* Fr2KInCl6 in Fm-3m, no. 225: HSEsol atomic volume 32.6 Å^3/atom